{"compound": "SrMgZn2Ge2", "space_group": "No. 164", "system": "under biaxial strain of -1.6% in the (0001) plane", "method": "r2SCAN", "a [angstrom]": 4.203, "lattice parameter c [angstrom]": 7.996, "density ρ [g cm⁻³]": 5.267, "average nearest-neighbor distance [angstrom]": 2.650, "minimum distance from Zn to its nearest neighbors [angstrom]": 2.448, "maximum distance from Zn to its first-shell neighbors [angstrom]": 2.448}
{"compound": "MgAuCuGa", "space_group": "No. 216", "method": "MACE-MPA-0 (machine-learned potential)", "E_f [eV atom⁻¹]": -0.26}
{"compound": "SrRhSb", "space_group": "No. 194", "method": "r2SCAN", "N(E) within ~0.2 eV of E_F [states/eV per atom]": 0.870, "orientationally averaged unscreened plasma frequency [eV]": 4.670, "bare in-plane plasma frequency ω_p,ab [eV]": 5.491, "intraband plasma frequency ω_p (E ∥ c) [eV]": 2.264, "product of resistivity and electron mean free path, averaged over directions [10⁻¹⁶ Ω m²]": 13.27, "resistivity–mean free path product in the basal plane [10⁻¹⁶ Ω m²]": 10.17}
{"compound": "Rb2SO2F4", "space_group": "No. 139", "method": "HSE06", "calculated E_g [eV]": 6.46}